r²SCAN run on titanium(III) metaphosphate (space group Cc, monoclinic) finished: enthalpy of formation = -2.50 eV atom⁻¹
r2SCAN+rVV10 run on Hf2Sb3Te (space group Pnnm, orthorhombic) finished: enthalpy of formation = -0.51 eV atom⁻¹
r²SCAN run on MgZn7Se8 (space group F-43m) finished: enthalpy of formation = -0.92 eV atom⁻¹
HSEsol run on Ga2Sr3O6 (space group R-3, rhombohedral) finished: enthalpy of formation = -2.54 eV atom⁻¹
r²SCAN run on Al4GdCa (space group F-43m, cubic) finished: enthalpy of formation = -0.45 eV atom⁻¹
r²SCAN run on ScS2 (space group C2/m) finished: enthalpy of formation = -1.76 eV atom⁻¹
r²SCAN run on Ta3SnS6 (space group P6_3/mcm, hexagonal) finished: enthalpy of formation = -1.14 eV atom⁻¹
r²SCAN run on SrTi2As2O (space group P4/mmm) finished: enthalpy of formation = -1.76 eV atom⁻¹
r2SCANh run on AuTl3O6 (space group P-1, triclinic) finished: enthalpy of formation = -0.58 eV atom⁻¹
r2SCAN+rVV10 run on VHgLiO4 (space group P-42_1m, tetragonal) finished: enthalpy of formation = -1.95 eV atom⁻¹
r²SCAN run on Ti2HfO6 (space group C2/m, monoclinic) finished: enthalpy of formation = -3.42 eV atom⁻¹
r²SCAN run on Al4Hf2C5 (space group R-3m, rhombohedral) finished: enthalpy of formation = -0.54 eV atom⁻¹